First-principles data

formula  symmetry  theory  result
Ba2Sb4SiS10  P42/mbc  r2SCAN+rVV10  per-atom electron population of the occupied S(3p) states 4.8; band center ε_3p − E_VBM of occupied S states -2.39 eV
Cu12BaSi6  R-3m  DFT-r2SCAN  per-atom electron population of the occupied Ba(5p) states 6.0; barycentre of the filled part of the Ba 5p band referenced to the Fermi energy -13.51 eV; per-atom electron population of the occupied Cu(3d) states 9.7; barycentre of the filled part of the Cu 3d band referenced to the Fermi energy -3.76 eV; per-atom electron population of the occupied Si(3p) states 3.5; barycentre of the filled part of the Si 3p band referenced to the Fermi energy -3.99 eV
Pt5RhV2  Amm2  DFT-r2SCAN  per-atom electron population of the occupied V(3d) states 3.7; barycentre of the filled part of the V 3d band referenced to the Fermi energy -2.46 eV; per-atom electron population of the occupied Rh(4d) states 8.3; barycentre of the filled part of the Rh 4d band referenced to the Fermi energy -2.95 eV; per-atom electron population of the occupied Pt(5d) states 8.9; barycentre of the filled part of the Pt 5d band referenced to the Fermi energy -4.01 eV
NiK2IO6  C2/m  DFT-r2SCAN  per-atom electron population of the occupied O(2p) states 4.9; band center ε_2p − E_VBM of occupied O states -2.83 eV
Cs4K2BiP  P-6m2  r2SCAN+rVV10  per-atom electron population of the occupied Cs(5p) states 6.0; band center ε_5p − E_VBM of occupied Cs states -9.95 eV; per-atom electron population of the occupied K(3p) states 6.0; band center ε_3p − E_VBM of occupied K states -15.00 eV; per-atom electron population of the occupied Bi(6s) states 1.8; band center ε_6s − E_VBM of occupied Bi states -8.94 eV
GaRh2BaGe  I4mm  DFT-r2SCAN  per-atom electron population of the occupied Ba(5p) states 5.9; barycentre of the filled part of the Ba 5p band referenced to the Fermi energy -13.39 eV; per-atom electron population of the occupied Rh(4d) states 8.4; barycentre of the filled part of the Rh 4d band referenced to the Fermi energy -2.49 eV; per-atom electron population of the occupied Ga(4s) states 1.4; barycentre of the filled part of the Ga 4s band referenced to the Fermi energy -6.36 eV
In2Ca3P4  C2/c  DFT-r2SCAN  per-atom electron population of the occupied In(5s) states 1.0; band center ε_5s − E_VBM of occupied In states -6.71 eV; per-atom electron population of the occupied In(5p) states 1.9; per-atom electron population of the occupied P(3p) states 4.4; band center ε_3p − E_VBM of occupied P states -2.11 eV
In2Pd8La  C2/m  DFT-r2SCAN  per-atom electron population of the occupied La(5d) states 2.1; barycentre of the filled part of the La 5d band referenced to the Fermi energy -3.12 eV; per-atom electron population of the occupied La(4f) states 0.3; barycentre of the filled part of the La 4f band referenced to the Fermi energy -2.47 eV; per-atom electron population of the occupied Pd(4d) states 9.3; barycentre of the filled part of the Pd 4d band referenced to the Fermi energy -2.74 eV
Sr2Ru2Si2C  C2/m  DFT-r2SCAN  per-atom electron population of the occupied Ru(4d) states 7.5; barycentre of the filled part of the Ru 4d band referenced to the Fermi energy -3.05 eV; per-atom electron population of the occupied Si(3p) states 3.1; barycentre of the filled part of the Si 3p band referenced to the Fermi energy -2.76 eV; per-atom electron population of the occupied C(2p) states 3.2; barycentre of the filled part of the C 2p band referenced to the Fermi energy -3.92 eV
Ni2Ra3H12  P-3m1  DFT-r2SCAN  per-atom electron population of the occupied Ni(3d) states 8.7; barycentre of the filled part of the Ni 3d band referenced to the Fermi energy -4.01 eV; per-atom electron population of the occupied H(1s) states 1.4; barycentre of the filled part of the H 1s band referenced to the Fermi energy -4.87 eV
Pt2FeAl  Pmmn  DFT-r2SCAN  per-atom electron population of the occupied Pt(5d) states 9.1; barycentre of the filled part of the Pt 5d band referenced to the Fermi energy -4.08 eV; per-atom electron population of the occupied Fe(3d) states 6.5; barycentre of the filled part of the Fe 3d band referenced to the Fermi energy -3.72 eV; per-atom electron population of the occupied Al(3p) states 2.5; barycentre of the filled part of the Al 3p band referenced to the Fermi energy -4.62 eV
ordered Ba0.2Sr0.8  R-3m  DFT-r2SCAN  per-atom electron population of the occupied Ba(5p) states 6.0; barycentre of the filled part of the Ba 5p band referenced to the Fermi energy -14.61 eV
HfTiNbPt  P4mm  DFT-r2SCAN  per-atom electron population of the occupied Hf(5d) states 3.0; barycentre of the filled part of the Hf 5d band referenced to the Fermi energy -2.27 eV; per-atom electron population of the occupied Ti(3d) states 2.8; barycentre of the filled part of the Ti 3d band referenced to the Fermi energy -1.60 eV; per-atom electron population of the occupied Nb(4d) states 4.5; barycentre of the filled part of the Nb 4d band referenced to the Fermi energy -1.49 eV
TiCoIrGe  I-4m2  DFT-r2SCAN  per-atom electron population of the occupied Ti(3d) states 2.9; barycentre of the filled part of the Ti 3d band referenced to the Fermi energy -3.04 eV; per-atom electron population of the occupied Co(3d) states 8.0; barycentre of the filled part of the Co 3d band referenced to the Fermi energy -1.91 eV; per-atom electron population of the occupied Ir(5d) states 8.0; barycentre of the filled part of the Ir 5d band referenced to the Fermi energy -3.88 eV
LiBaGaN2  C2/m  DFT-r2SCAN  per-atom electron population of the occupied Ba(5p) states 5.9; band center ε_5p − E_VBM of occupied Ba states -12.57 eV; per-atom electron population of the occupied Ga(4s) states 0.9; band center ε_4s − E_VBM of occupied Ga states -7.21 eV; per-atom electron population of the occupied Ga(4p) states 1.1; band center ε_4p − E_VBM of occupied Ga states -3.04 eV
Al5Ag7Ba  Imm2  DFT-r2SCAN  per-atom electron population of the occupied Ba(5p) states 6.0; barycentre of the filled part of the Ba 5p band referenced to the Fermi energy -13.26 eV; per-atom electron population of the occupied Ag(4d) states 9.8; barycentre of the filled part of the Ag 4d band referenced to the Fermi energy -5.29 eV; per-atom electron population of the occupied Al(3p) states 2.6; barycentre of the filled part of the Al 3p band referenced to the Fermi energy -3.47 eV
AuAgNa4As2  C2/m  DFT-r2SCAN  per-atom electron population of the occupied As(4p) states 4.4; band center ε_4p − E_VBM of occupied As states -1.71 eV
Ru3La2B5  C2  DFT-r2SCAN  per-atom electron population of the occupied B(2p) states 2.3; barycentre of the filled part of the B 2p band referenced to the Fermi energy -4.21 eV
C3H6AgClN4  Pnma  r2SCAN+rVV10  per-atom electron population of the occupied Ag(4d) states 9.8; band center ε_4d − E_VBM of occupied Ag states -2.35 eV; per-atom electron population of the occupied C(2p) states 2.9; band center ε_2p − E_VBM of occupied C states -5.69 eV; per-atom electron population of the occupied N(2p) states 2.6; band center ε_2p − E_VBM of occupied N states -5.44 eV
LaSrON  Pmma  DFT-r2SCAN  per-atom electron population of the occupied La(5d) states 1.6; band center ε_5d − E_VBM of occupied La states -2.08 eV; per-atom electron population of the occupied La(4f) states 0.2; band center ε_4f − E_VBM of occupied La states -1.51 eV; per-atom electron population of the occupied O(2p) states 5.1; band center ε_2p − E_VBM of occupied O states -2.92 eV
AuCuPd4  P4/mmm  DFT-r2SCAN  per-atom electron population of the occupied Pd(4d) states 9.4; barycentre of the filled part of the Pd 4d band referenced to the Fermi energy -2.32 eV; per-atom electron population of the occupied Cu(3d) states 9.7; barycentre of the filled part of the Cu 3d band referenced to the Fermi energy -2.04 eV; per-atom electron population of the occupied Au(5d) states 9.7; barycentre of the filled part of the Au 5d band referenced to the Fermi energy -4.01 eV
GaIn2Au2  P2_1/m  DFT-r2SCAN  per-atom electron population of the occupied Au(5d) states 9.6; barycentre of the filled part of the Au 5d band referenced to the Fermi energy -5.08 eV; per-atom electron population of the occupied In(5s) states 1.2; barycentre of the filled part of the In 5s band referenced to the Fermi energy -5.59 eV; per-atom electron population of the occupied In(5p) states 2.0; barycentre of the filled part of the In 5p band referenced to the Fermi energy -3.66 eV
Pt8Ga2Sn  C2/m  DFT-r2SCAN  per-atom electron population of the occupied Pt(5d) states 9.0; barycentre of the filled part of the Pt 5d band referenced to the Fermi energy -3.27 eV; per-atom electron population of the occupied Ga(4s) states 1.1; barycentre of the filled part of the Ga 4s band referenced to the Fermi energy -7.85 eV; per-atom electron population of the occupied Ga(4p) states 2.2; barycentre of the filled part of the Ga 4p band referenced to the Fermi energy -4.73 eV
InPd2Ba  Pmmn  DFT-r2SCAN  per-atom electron population of the occupied In(5p) states 2.3; barycentre of the filled part of the In 5p band referenced to the Fermi energy -2.37 eV